At the transition-state theory on HSE06-D3(BJ)//r²SCAN+rVV10 level, the reaction PH2(tBu) → C4H10P* + H* (by P-H scission, with the H going to the surface's O, opening one of the surface's Si-O bonds; PH2(tBu) = (tert-butyl)phosphine) on non-crystalline SiO₂ with 4.1 surface OH groups per square nanometer (A = 1.45 nm², P = 10 Pa) (remark: r2SCAN+rVV10 missed its lab check on sticking probabilities; a lower path may exist; one patch of a glass that a learned potential made; the slab has a lower form; with estimated vibrations) shows an Arrhenius parameter E_a for the rate constant from the adsorbed state at 250 °C of 2.54 eV, a log k (base 10, k in s⁻¹) for the surface reaction from the adsorbed state at 250 °C of -13.3, a log10 k_r (reverse reaction, k_r in s⁻¹) at 250 °C of 1.3 and a log10 of the gross forward rate per site in s⁻¹ at 250 °C, not corrected for the reverse reaction of -17.3.
According to transition-state theory on optB88-vdW//r²SCAN+rVV10, the reaction Hf(OiPr)4 → C12H27HfO4* + H* (by C-H scission; Hf(OiPr)4 = tetraisopropoxohafnium) at a full inhibitor layer of aniline (bound by aniline → C6H6N* + ½ H2; 5.4 per nm²) on clean Cu(111) (A = 1.48 nm², P = 10 Pa) (remark: not checked against measurements; a higher saddle may lie on the way; a surface atom is drawn up, over an unknown barrier; an unconfirmed saddle; the inhibitors move aside, over an unknown barrier; with estimated vibrations) has an Arrhenius parameter E_a for the rate constant from the adsorbed state at 250 °C of 2.29 eV, a log k (base 10, k in s⁻¹) for the surface reaction from the adsorbed state at 250 °C of -10.2, a log10 k_r (reverse reaction, k_r in s⁻¹) at 250 °C of 8.2 and a log10 of the reaction probability at 250 °C of -20.5.
At the transition-state theory on rev-vdW-DF2//r²SCAN+rVV10 level, the reaction RuCp2 → C10H9Ru* + H* (by C-H scission; RuCp2 = bis(cyclopentadienyl)ruthenium) at a full inhibitor layer of butanethiol (bound by BuSH → C4H9S* + ½ H2; 5.7 per nm²), less one molecule per cell, on clean Ru(0001) (A = 1.57 nm², P = 10 Pa) (remark: not checked against measurements; an unconfirmed saddle; with estimated vibrations) shows an Arrhenius parameter E_a for the rate constant from the adsorbed state at 250 °C of 1.16 eV, a log k (base 10, k in s⁻¹) for the surface reaction from the adsorbed state at 250 °C of 0.9, a log10 k_r (reverse reaction, k_r in s⁻¹) at 250 °C of 9.1 and a log10 of the reaction probability at 250 °C of -12.3.
At the transition-state theory on ωB97M-V//r²SCAN+rVV10 level, the reaction O-H* + Ru(PhEt)(Et-chd) → O-Ru(PhEt)(Et-chd·H)* (Ru(PhEt)(Et-chd) = (1-ethyl-1,4-cyclohexadiene)(ethylbenzene)ruthenium) on β-Si₃N₄(0001) with 6.0 OH/nm² and 6.0 NH/nm² (A = 1.50 nm², P = 10 Pa) (remark: r2SCAN+rVV10 missed its lab check on sticking probabilities; a lower path may exist; the slab has a lower form) shows an Arrhenius parameter E_a for the rate constant from the adsorbed state at 250 °C of 1.10 eV, a log k (base 10, k in s⁻¹) for the surface reaction from the adsorbed state at 250 °C of 1.5, a log10 k_r (reverse reaction, k_r in s⁻¹) at 250 °C of 8.9 and a log10 of the gross forward rate per site in s⁻¹ at 250 °C, not corrected for the reverse reaction of -4.1.
At the transition-state theory on r²SCAN+rVV10 level, the reaction [C6H6N]* + HfCp2Me2 → Me* + [C6H6N]Hf(C5H5)2Me (HfCp2Me2 = bis(cyclopentadienyl)dimethylhafnium) at a full inhibitor layer of aniline (bound by aniline + OH* → C6H6N* + H2O; 4.2 per nm²) on non-crystalline HfO₂ with 6.7 surface OH groups per square nanometer (A = 1.19 nm², P = 10 Pa) (remark: not checked against measurements; one patch of a glass that a learned potential made; with estimated vibrations) shows an Arrhenius parameter E_a for the rate constant from the adsorbed state at 250 °C of 2.36 eV, a log₁₀ of the Arrhenius prefactor for the surface reaction starting from the adsorbed state, in s⁻¹, at 250 °C of 11.3, a log k (base 10, k in s⁻¹) for the surface reaction from the adsorbed state at 250 °C of -11.5, a log10 k_r (reverse reaction, k_r in s⁻¹) at 250 °C of -9.0, an Arrhenius activation energy for product desorption into the gas phase at 250 °C of 0.91 eV and a base-10 logarithm of the Arrhenius A factor for release of the gaseous product from the surface, in s⁻¹, at 250 °C of 19.7.
At the transition-state theory on optB88-vdW//r²SCAN+rVV10 level, the reaction Ru(PhEt)(Et-chd) → Ru(PhEt)* + Et-chd* (Ru(PhEt)(Et-chd) = (1-ethyl-1,4-cyclohexadiene)(ethylbenzene)ruthenium) at a full inhibitor layer of 3-hexyne (bound by hexyne → C6H9* + ½ H2; 2.8 per nm²) on bare TiN(100) surface (A = 1.78 nm², P = 10 Pa) (remark: not checked against measurements; from a constrained structure, not a true saddle; with estimated vibrations) shows an Arrhenius parameter E_a for the rate constant from the adsorbed state at 250 °C of 4.21 eV, a log k (base 10, k in s⁻¹) for the surface reaction from the adsorbed state at 250 °C of -26.6 and a log10 of the reaction probability at 250 °C of -36.6.
According to transition-state theory on optB88-vdW//r²SCAN+rVV10, the reaction C5H7O2* + H2 → Hacac + H* at a full inhibitor layer of acetylacetone (enol) (bound by Hacac → C5H7O2* + ½ H2; 2.7 per nm²) on clean W(110) (A = 1.48 nm², P = 10 Pa) (remark: r2SCAN+rVV10 missed its lab check on layers' densities and losses) has an Arrhenius parameter E_a for the rate constant from the adsorbed state at 250 °C of 0.61 eV, a log k (base 10, k in s⁻¹) for the surface reaction from the adsorbed state at 250 °C of 4.2, a log10 k_r (reverse reaction, k_r in s⁻¹) at 250 °C of 8.1, an Arrhenius activation energy for product desorption into the gas phase at 250 °C of 2.18 eV, a log10[k_des(product) (s⁻¹)] at 250 °C of -0.4 and a log10 of the reaction probability at 250 °C of -16.7.
At the transition-state theory on rev-vdW-DF2//r²SCAN+rVV10 level, the reaction Ru(EtCp)* + H2 → RuH(EtCp)* + H* (with that H on an atom that held the fragment) on amorphous TiO₂ substrate (OH density 4.1/nm²) after the Ru(EtCp)2 precursor chemisorbs on O-H* and loses one ligand as EtCpH to leave O-Ru(EtCp)* (A = 1.46 nm², P = 10 Pa) (remark: not checked against measurements; includes a rearrangement of the surface; one patch of a glass that a learned potential made; the adsorbed molecule has a nearly broken bond) shows an Arrhenius parameter E_a for the rate constant from the adsorbed state at 250 °C of 0.56 eV, a log k (base 10, k in s⁻¹) for the surface reaction from the adsorbed state at 250 °C of 7.6 and a log10 of the gross forward rate per site in s⁻¹ at 250 °C, not corrected for the reverse reaction of -1.5.
According to transition-state theory on rev-vdW-DF2//r²SCAN+rVV10, the reaction triazole → C2H3N3* (with its ring open; triazole = 1,2,4-triazole) on clean Mo(110) (A = 1.12 nm², P = 10 Pa) (remark: this method missed its lab check on sticking probabilities) has an Arrhenius parameter E_a for the rate constant from the adsorbed state at 250 °C of 0.23 eV, a log k (base 10, k in s⁻¹) for the surface reaction from the adsorbed state at 250 °C of 11.0, a log10 k_r (reverse reaction, k_r in s⁻¹) at 250 °C of -8.3 and a log10 of the reaction probability at 250 °C of 0.0.
According to transition-state theory on optB88-vdW//r²SCAN+rVV10, the reaction AsH3 → AsH2* + H* on bare Si0.5Ge0.5(100), with buckled dimers (p(2×2)) (1.22 nm² cell, gas at 10 Pa) (remark: r2SCAN+rVV10 missed its lab check on sticking probabilities; a lower path may exist; one random arrangement of the alloy) has an Arrhenius parameter E_a for the rate constant from the adsorbed state at 250 °C of 0.26 eV, a log k (base 10, k in s⁻¹) for the surface reaction from the adsorbed state at 250 °C of 10.0, a log10 k_r (reverse reaction, k_r in s⁻¹) at 250 °C of 2.7 and a log10 of the gross forward rate per site in s⁻¹ at 250 °C, not corrected for the reverse reaction of 4.4.
At the transition-state theory on r²SCAN+rVV10 level, the reaction [C6H5N]H* + HfCl4 → [C6H5N]HfCl3* + HCl at a full inhibitor layer of aniline (bound by aniline → C6H6N* + H*; 2.7 per nm²) on NiSi(010) without adsorbates, in the Pnma convention that takes b as the shortest axis (A = 1.13 nm², P = 10 Pa) (remark: not checked against measurements; from a constrained structure, not a true saddle; the slab has a lower form; with estimated vibrations) shows an Arrhenius parameter E_a for the rate constant from the adsorbed state at 250 °C of 2.13 eV, a log₁₀ of the Arrhenius prefactor for the surface reaction starting from the adsorbed state, in s⁻¹, at 250 °C of 13.1, a log k (base 10, k in s⁻¹) for the surface reaction from the adsorbed state at 250 °C of -7.4 and a log10 of the reaction probability at 250 °C of -14.2.
At the transition-state theory on HSE06-D3(BJ)//r²SCAN+rVV10 level, the reaction O-H* + MoO2Cl2 → O-MoO2Cl* + HCl at a full inhibitor layer of butylamine (bound by BuNH2 + OH* → C4H10N* + H2O; 3.6 per nm²), less one molecule per cell, on non-crystalline Al₂O₃ with 7.2 surface OH groups per square nanometer (A = 1.11 nm², P = 10 Pa) (remark: not checked against measurements; an unconfirmed saddle; one patch of a glass that a learned potential made; the slab has a lower form; with estimated vibrations) shows an Arrhenius parameter E_a for the rate constant from the adsorbed state at 400 °C of 0.64 eV, a log k (base 10, k in s⁻¹) for the surface reaction from the adsorbed state at 400 °C of 8.4, a log10 k_r (reverse reaction, k_r in s⁻¹) at 400 °C of 8.4 and a log10 of the reaction probability at 400 °C of -0.1.
At the transition-state theory on ωB97M-V//r²SCAN+rVV10 level, the reaction Si-H* + Ru(chd)(CO)3 → Si-Ru(CO)3(chd·H)* (Ru(chd)(CO)3 = tricarbonyl(1,3-cyclohexadiene)ruthenium) on H-terminated Si(100)-(2×1), one H per surface dimer atom (A = 1.18 nm², P = 10 Pa) (remark: r2SCAN+rVV10 missed its lab check on sticking probabilities; the saddle may be that of another motion; with estimated vibrations) shows an Arrhenius parameter E_a for the rate constant from the adsorbed state at 250 °C of 1.46 eV, a log k (base 10, k in s⁻¹) for the surface reaction from the adsorbed state at 250 °C of -0.5, a log10 k_r (reverse reaction, k_r in s⁻¹) at 250 °C of 0.9 and a log10 of the gross forward rate per site in s⁻¹ at 250 °C, not corrected for the reverse reaction of -9.5.
At the transition-state theory on optB88-vdW//r²SCAN+rVV10 level, the reaction O-H* + Ru(tmm)(CO)3 → O-Ru(CO)3(tmm·H)* (Ru(tmm)(CO)3 = tricarbonyl(trimethylenemethane)ruthenium) at a full inhibitor layer of bis(dimethylamino)dimethylsilane (bound by SiMe2(NMe2)2 + H* → SiC4H12N* + C2H7N; 1.9 per nm²), less one molecule per cell, on native-oxide model for ruthenium consisting of a disordered RuO₂ layer on Ru(0001) with 3.8 OH per square nanometre (A = 1.57 nm², P = 10 Pa) (remark: not checked against measurements; from a constrained structure, not a true saddle; its electronic state is in doubt; one patch of a glass that a learned potential made; the true top may be higher; with estimated vibrations) shows an Arrhenius parameter E_a for the rate constant from the adsorbed state at 250 °C of 0.82 eV, a log k (base 10, k in s⁻¹) for the surface reaction from the adsorbed state at 250 °C of 4.5 and a log10 of the gross forward rate per site in s⁻¹ at 250 °C, not corrected for the reverse reaction of -0.3.
At the transition-state theory on r²SCAN+rVV10 level, the reaction O-H* + HfCl4 → O-HfCl3* + HCl at a full inhibitor layer of ethanol (bound by EtOH + OH* → C2H5O* + H2O; 4.7 per nm²), less one molecule per cell, on non-crystalline Ta₂O₅ with 4.7 surface OH groups per square nanometer (A = 1.27 nm², P = 10 Pa) (remark: not checked against measurements; one patch of a glass that a learned potential made; the slab has a lower form; with estimated vibrations) shows an Arrhenius parameter E_a for the rate constant from the adsorbed state at 250 °C of 0.30 eV, a log₁₀ of the Arrhenius prefactor for the surface reaction starting from the adsorbed state, in s⁻¹, at 250 °C of 13.1, a log k (base 10, k in s⁻¹) for the surface reaction from the adsorbed state at 250 °C of 10.3, a log10 k_r (reverse reaction, k_r in s⁻¹) at 250 °C of 8.3 and a log10 of the reaction probability at 250 °C of 0.0.
According to transition-state theory on optB88-vdW//r²SCAN+rVV10, the reaction RuCpEt(CO)2 → C9H9O2Ru* + H* (by C-H scission; RuCpEt(CO)2 = dicarbonyl(cyclopentadienyl)(ethyl)ruthenium) on clean Pt(111) (A = 1.07 nm², P = 10 Pa) (remark: r2SCAN+rVV10 missed its lab check on sticking probabilities; its electronic state is in doubt; with estimated vibrations) has an Arrhenius parameter E_a for the rate constant from the adsorbed state at 250 °C of 0.61 eV, a log k (base 10, k in s⁻¹) for the surface reaction from the adsorbed state at 250 °C of 6.6, a log10 k_r (reverse reaction, k_r in s⁻¹) at 250 °C of 7.7 and a log10 of the reaction probability at 250 °C of 0.0.
According to transition-state theory on r²SCAN+rVV10, the reaction O-H* + Ru(tmm)(CO)3 → O-Ru(CO)3(tmm·H)* (Ru(tmm)(CO)3 = tricarbonyl(trimethylenemethane)ruthenium) at a full inhibitor layer of 3-hexyne (bound by hexyne + H* → C6H11*; 2.7 per nm²), less one molecule per cell, on a-MoO₃ with 4.1 OH/nm² (Mo native oxide model) (A = 1.46 nm², P = 10 Pa) (remark: not checked against measurements; a surface atom is drawn up, over an unknown barrier; an unconfirmed saddle; one patch of a glass that a learned potential made; with estimated vibrations) has an Arrhenius parameter E_a for the rate constant from the adsorbed state at 250 °C of 1.65 eV, a log₁₀ of the Arrhenius prefactor for the surface reaction starting from the adsorbed state, in s⁻¹, at 250 °C of 12.7, a log k (base 10, k in s⁻¹) for the surface reaction from the adsorbed state at 250 °C of -3.2, a log10 k_r (reverse reaction, k_r in s⁻¹) at 250 °C of 1.2 and a log10 of the gross forward rate per site in s⁻¹ at 250 °C, not corrected for the reverse reaction of -10.1.